With PBE, we obtain for Sr₂RuO₂S₂ [I4/mmm, tetragonal] a volume of 17.9 Å^3/atom.